Calculated properties

MgPbSe2 [No. 160] was studied in mBEEF, where its hole mass (harmonic mean over directions) equals 0.407 m_e.
A 2D sheet of magnesium iodide (MgI2) [No. 156] (layer number N = 1) was studied in PBEsol+D3(BJ), where its hole mass (harmonic mean over directions) equals 0.935 m_e.
Sr2Ga2TaNbO10 [P-1] was studied in mBJ, where its hole mass (harmonic mean over directions) equals 3.617 m_e.
Within r2SCAN meta-GGA, HgTl4S2 [P-1] is found to have a hole mass (harmonic mean over directions) of 0.400 m_e.
Within GGA-PBEsol, LaNiBi [No. 216] is found to have a hole mass (harmonic mean over directions) of 0.178 m_e, a shear modulus (Hill average) of 42.40 GPa, a Young's modulus (Hill average) of 108.3 GPa, an elastic constant C11 of 181.0 GPa and an elastic constant C12 of 31.10 GPa.
Within r2SCAN+rVV10, Mg2Al2S3Te2 [P-3m1] is found to have a hole mass (harmonic mean over directions) of 0.368 m_e.
YScCu2O2TeSe [No. 44] was studied in MS0 (remark: doubtful), where its hole mass (harmonic mean over directions) equals 0.550 m_e.
A 2D sheet of Ca2MnBr6 [No. 12] (number of layers: 2) was studied in HSE12s (remark: doubtful), where its hole mass (harmonic mean over directions) equals 0.925 m_e.
Within r2SCAN meta-GGA, PbBiO2F [No. 11] (remark: doubtful) is found to have a hole mass (harmonic mean over directions) of 1.962 m_e.
Sn3GeSe4 [Cmc21] was studied in TASK, where its hole mass (harmonic mean over directions) equals 0.442 m_e.
Ba3CaTe3Se [Amm2] was studied in HLE17, where its hole mass (harmonic mean over directions) equals 0.549 m_e.
A 2D sheet of TeSe2 [No. 12] (number of layers: 3) was studied in DFT-LDA (remark: doubtful), where its hole mass (harmonic mean over directions) equals 0.340 m_e.
Within rVV10, a sheet of CaBiBS4 [C2/m] (2 layers) is found to have a hole mass (harmonic mean over directions) of 0.583 m_e.
CoS2O6F2 [P-3] was studied in LDA+U (remark: doubtful), where its hole mass (harmonic mean over directions) equals 5.797 m_e.
Within r2SCAN meta-GGA, Cs2Rh2Se3S [No. 8] (remark: doubtful) is found to have a hole mass (harmonic mean over directions) of 0.988 m_e.
KNaLi4Ag2I8 [No. 8] was studied in GGA-PBEsol, where its hole mass (harmonic mean over directions) equals 1.670 m_e, its shear modulus (Hill average) equals 2.38 GPa, its Young's modulus (Hill average) equals 6.80 GPa, its highest zone-centre vibration of the computed cell equals 320.7 cm⁻¹, its energy of mixing from NaLi2AgI4 and KLi2AgI4 in the Aem2 structure equals 2.888 meV/atom and its Poisson's ratio (Hill average) equals 0.427.
Ba2Sr2PBr5 [No. 71] was studied in r2SCAN meta-GGA (remark: doubtful), where its hole mass (harmonic mean over directions) equals 0.995 m_e.
Within r2SCAN+D3(BJ)-ATM, a 2D sheet of indium(III) sulfide (In2S3) [No. 36] (number of layers: 2) is found to have a hole mass (harmonic mean over directions) of 1.821 m_e.
Within r2SCAN meta-GGA, Fr2MgS2 [No. 72] is found to have a hole mass (harmonic mean over directions) of 1.553 m_e.
Within GGA-PBEsol, a sheet of SnSe [P21/m] (1 layer) (remark: doubtful: the cells may differ in a second way, such as a distortion that only some of them made, so their differences needn't come from the stated change) is found to have a hole mass (harmonic mean over directions) of 0.096 m_e.
Within HSE06 hybrid DFT, Ca2MgHg3O6 [No. 12] is found to have a hole mass (harmonic mean over directions) of 1.246 m_e, a shear modulus (Hill average) of 23.41 GPa, a Young's modulus (Hill average) of 64.02 GPa, a highest zone-centre vibration of the computed cell of 682.5 cm⁻¹, an energy of mixing from MgHgO2 and CaHgO2 in the R-3m structure of 17.31 meV/atom and a Poisson's ratio (Hill average) of 0.367.
Within r2SCAN+D3(BJ), tetragonal H4NI (remark: doubtful) is found to have a hole mass (harmonic mean over directions) of 1.163 m_e.
Cd4SSe2Te [No. 38] was studied in TASK, where its hole mass (harmonic mean over directions) equals 0.335 m_e.
Within DFT-LDA, a 2D sheet of ordered MgBr0.5I1.5 [No. 6] (layer number N = 1) is found to have a hole mass (harmonic mean over directions) of 0.474 m_e.